DFT results

| crystal | space group | system | functional | remark | result |
|---|---|---|---|---|---|
| hydroxylated monoclinic HfO2(-111), with 2.3 terminal OH and 2.3 bridging OH per nm² | - | reaction O-H* + VO(OiPr)3 → O-VO(OiPr)2* + iPrOH (first ligand exchange), 1.31 nm² cell | r²SCAN+rVV10 | - | Bader charge of the reacting V atom at the transition state 2.29 e |
| clean InN(000-1)-2×2 with In adatoms | - | reaction GaCl3(g) → GaCl2* + Cl* (dissociative adsorption; GaCl2 goes to the In adatom and Cl to the N rest atom) at an adatom and the nearest rest atom (bare In and bare N), 1.30 nm² cell | transition-state theory on r²SCAN+rVV10 | this method missed its lab check on barriers; a higher saddle may lie on the way; a spin crossing wasn't calculated | log10 of the rate constant of crossing the barrier in s⁻¹ (from the adsorbed state, 400 °C) -14.9; log10 of the rate constant of crossing the barrier in s⁻¹ (from the adsorbed state, 550 °C) -9.6; log10 of the rate constant of crossing the barrier in s⁻¹ (from the adsorbed state, 700 °C) -5.9 |
| ZnO | P63mc | wurtzite structure, under a constant hydrostatic tension of 2 GPa, in shear on (0001) along [1-100], other stresses relaxed, stress and strain counted from the hydrostatic state | r2SCAN meta-GGA | - | strain normal to the plane (at 36.8% shear strain) 0.3 %; strain normal to the plane (at 38.5% shear strain) 0.4 % |
| amorphous indium zinc oxide with an atomic In:Zn ratio of 1:2 | - | In atom (with a share of the trapped electrons; neighbours O at 2.18, 2.21, 2.22 and 2.35 Å; nearest metal Zn at 2.65 Å; 1.7 Å from the defect) at an O vacancy (charge 0; the missing O was bonded to 2 In and 2 Zn; nearest metals In at 1.7 Å, Zn at 2.1 Å, Zn at 2.4 Å, In at 2.6 Å and Zn at 3.2 Å) | LAK on r²SCAN geometries | such values missed their lab check, which had only other elements; a learned potential made the glass; it may ionize in a larger cell | quadrupole coupling C_Q of ¹¹⁵In -129 MHz; field-gradient asymmetry η 0.68 |
| amorphous La2Hf2O7 | - | reaction Hf-O + H2 → Hf-H + H-O of one molecule with one Hf-O bond, lowest found in a search over such bonds | rev-vdW-DF2 on r²SCAN+rVV10 geometries | the same calculation in r2SCAN+rVV10 missed its lab check on reaction energies; a learned potential made the glass; the search is unsure in glasses with a metal; the energy may include a settling of the glass | reaction energy (from the free gas and the empty glass, negative if favourable) 0.09 eV |
| [Ca(H2SiO4)(H2O)6](aq) | - | capped octahedral, singlet, ligand bound by 1 O, protonated at O ×2; ligand, in any protonation state: silicate | ωB97M-V/SMD//B3LYP-D4 with 12 explicit outer waters | - | total intrinsic atomic orbital charge on the outer waters -0.06 e |
| clean (10-10) surface of GaN | - | reaction Zn(C2H5)2(g) → ZnC2H5* + C2H5* (dissociative adsorption; ZnC2H5 goes to the N atom and C2H5 to the Ga atom) at two top atoms that face each other across a trough (bare Ga and bare N), periodic surface cell, 1.32 nm² | r²SCAN+rVV10 | - | length of the new Zn-N bond in the product 1.90 Å; length of the new C-Ga bond in the product 1.99 Å |
| zinc-blende Si0.5Ge0.5 | No. 216 | Mn-on-Si substitution, an ordered alloy, charge -1, spin 2, about Cs symmetry, nucleus: Ge with 3 Si at 2.37 to 2.39 Å and 1 Mn at 2.52 Å, 2.52 Å from the atom with the most spin | r²SCAN on HSE06 geometries | may be spin-contaminated; the isotropic part lacks core polarization | isotropic ⁷³Ge hyperfine coupling a 12.0 MHz; axial ⁷³Ge hyperfine coupling b (A∥ = a + 2b) 2.64 MHz |
| OsAl | No. 221 | Mn diffusing by the vacancy mechanism, substitutional on the Al site, paired with an Al vacancy, chemical potentials limited by the elemental phases or spontaneous vacancy formation, competing compounds neglected | r2SCAN meta-GGA | this method missed its lab check; diffusion in real samples may be far faster | activation energy of diffusion with equilibrium vacancies (Os-rich) 7.23 eV; activation energy of diffusion with equilibrium vacancies (Al-rich) 8.12 eV |
| zinc interstitial near the heterointerface of an amorphous HfO2 film on amorphous In3GaZn2O8 | - | 2.7 Å into the amorphous In3GaZn2O8 from interface 2, bonded to 4 O at charge +2 | r2SCAN meta-GGA | one site in one model; shallow levels aren't counted | stable charge across the gap of amorphous In3GaZn2O8 2 e |
| diffusion of the pair of substitutional S and a vacancy on Al sites along the coincidence interface of Al3Sc(111) with N-terminated TiN(111) | - | 1:4 coincidence cell, rotation angle 0°, TiN strained by -3.4% and -3.4% | r2SCAN meta-GGA | this method missed its lab check; an idealized interface | migration barrier (along [10-1]) 1.59 eV; migration barrier (along [-12-1]) 1.59 eV; migration barrier in the easiest direction minus the bulk's 0.18 eV; migration barrier in the easiest direction minus the bulk's, plus the segregation energy -0.62 eV |
| Br + B(CH3)3 → HBr + B(CH2)(CH3)2 (abstraction, gas phase) | - | - | PW6B95-D3(BJ)//ωB97X-D3(BJ) | - | reaction enthalpy at 298 K 37.0 kJ/mol |
| V_In centre in the near-interface region of Al2O3 on cation-terminated In0.5Ga0.5As(001) | - | 3.3 Å into the In0.5Ga0.5As from interface 2, the lower cation-terminated (001) face of In0.5Ga0.5As against Al2O3, at a site bonded to 4 As | HISS | one site in one model; the defect moves or rebonds away from this site; includes a wider rearrangement of the stack; the same calculation in HSE06 missed its lab check | effective correlation energy U (charge +1) 0.88 eV; effective correlation energy U (charge 0) -0.53 eV |
| amorphous phase of SnO2 | - | one triplet O2 molecule, at one cell's bottleneck, in a ring of 5 Sn and 5 O atoms, centred 1.66 Å from the nearest atom of the undisturbed glass, closest contact O to O 2.20 Å | r²SCAN+rVV10 | not checked against measurements; a learned potential made the glass; bonds of the glass change; the search can miss sites where the gas takes an electron or reacts; one of the path's saddles is unconfirmed, so the barrier may be too low | barrier to permeation (highest point of the easiest path through the glass, relative to the free gas) 3.60 eV; barrier to diffusion (highest point of the easiest path through the glass, relative to the lowest site) 3.78 eV; zero-point correction to the barrier to permeation 0.05 eV |
| bare TiO2-terminated tetragonal SrTiO3(001) after adsorption of 2.5 HBr per nm² | - | 1.21 nm^2 surface supercell | r²SCAN+rVV10 | a rebuilt layer, which a real surface needn't reach; from a provisional projection | mean H-O ICOHP (added H bonded to 1 O) -9.00 eV; mean H-O bond order ICOBI (added H bonded to 1 O) 0.74 |
| aqueous hydrolysis of the Si–N bond in the silicon nitride cluster model Si(OH)3–N(SiH3)2, assisted by acetic acid | - | with 3 extra explicit water molecules and 1 M etchant, via an associative route other than the lowest route identified | PBE0-D3(BJ)/SMD//B3LYP-D4 | this method missed its lab check; ωB97M-V's Si-N barriers are far below those from measured etch rates | Gibbs energy barrier at 25 °C (largest rise from the reactants or any minimum reached first) 83.1 kJ/mol |